Simulation summary

r2SCAN predicts that rhombohedral YTlSe2 [R-3m, rhombohedral] has a calculated density of 6.43 g/cm3, an energy relative to the most stable decomposition products of -48 meV per atom and a cohesive energy of the solid of 4.43 eV atom⁻¹. In experiments on YTlSe2 (monoclinic), the density is 6.34 g/cm³ (X-ray).

r2SCAN predicts that tetragonal CuAgRbS2 [I-4m2, tetragonal] has a calculated density of 4.77 g/cm3, an energy relative to the most stable decomposition products of 104 meV per atom, a cohesive energy of the solid of 3.22 eV atom⁻¹ and an electronic density of states at the Fermi level N(E_F) of 0.69 per eV per atom.

r2SCAN predicts that Ti2TaNb [Cmmm] has a calculated density of 8.65 g/cm3, an energy relative to the most stable decomposition products of 59 meV per atom, a cohesive energy of the solid of 5.88 eV atom⁻¹ and an electronic density of states at the Fermi level N(E_F) of 1.30 per eV per atom.

r2SCAN gives orthorhombic MoTi2Si6 [Fddd, orthorhombic] a calculated density of 4.85 g/cm3, an energy relative to the most stable decomposition products of 29 meV per atom, a cohesive energy of the solid of 5.27 eV atom⁻¹ and an electronic density of states at the Fermi level N(E_F) of 0.43 per eV per atom.

r2SCAN gives tetragonal Cd2Au4Sr [I4/mmm, tetragonal] a calculated density of 12.41 g/cm3, an energy relative to the most stable decomposition products of -50 meV per atom and an electronic density of states at the Fermi level N(E_F) of 0.23 per eV per atom.

r2SCAN+rVV10 gives orthorhombic CdCaBaSb2 [Cmc21, orthorhombic] a calculated density of 5.40 g/cm3, an energy relative to the most stable decomposition products of -50 meV per atom and a cohesive energy of the solid of 3.34 eV atom⁻¹.

r2SCAN predicts that orthorhombic TiScLiO4 [Ima2, orthorhombic] has a calculated density of 3.43 g/cm3 and a cohesive energy of the solid of 6.36 eV atom⁻¹.

r2SCAN predicts that rhombohedral KSbAs2O8 [R-3, rhombohedral] has a calculated density of 3.96 g/cm3 and a cohesive energy of the solid of 4.17 eV atom⁻¹.

r2SCAN gives monoclinic Al2SiO2N2 [P21/m, monoclinic] a calculated density of 3.01 g/cm3, an energy relative to the most stable decomposition products of 106 meV per atom and a cohesive energy of the solid of 6.08 eV atom⁻¹. In the lab, Al2SiO2N2 (phase not stated) shows a density of 3.1 g/cm³.

r2SCAN gives monoclinic lithium orthotantalate (Li3TaO4) [P2/c, monoclinic] (NSP calculation) a calculated density of 5.93 g/cm3 and a cohesive energy of the solid of 5.71 eV atom⁻¹.

r2SCAN predicts that NaCrFeP2 [P4/nmm] has a calculated density of 4.28 g/cm3, an energy relative to the most stable decomposition products of 93 meV per atom, a cohesive energy of the solid of 3.63 eV atom⁻¹ and an electronic density of states at the Fermi level N(E_F) of 0.46 per eV per atom.

r2SCAN predicts that U2AsN2 [I4/mmm] has a calculated density of 11.11 g/cm3, a cohesive energy of the solid of 6.22 eV atom⁻¹ and an electronic density of states at the Fermi level N(E_F) of 0.402 per eV per atom.

r2SCAN gives Y2OsTl [P4/mmm] a calculated density of 10.10 g/cm3, an energy relative to the most stable decomposition products of 77 meV per atom, a cohesive energy of the solid of 4.98 eV atom⁻¹ and an electronic density of states at the Fermi level N(E_F) of 0.41 per eV per atom.

PBE predicts that tetragonal AlLi5Si2 [P-4m2, tetragonal] has a calculated density of 1.71 g/cm3, an energy relative to the most stable decomposition products of -16 meV per atom and a cohesive energy of the solid of 2.84 eV atom⁻¹.

r2SCAN+rVV10 gives TeI6 [P-1] a calculated density of 4.59 g/cm3 and a cohesive energy of the solid of 1.59 eV atom⁻¹.

r2SCAN+U+rVV10 gives CsCrF4 [P-62m] a calculated density of 4.31 g/cm3 and an energy relative to the most stable decomposition products of -26 meV per atom.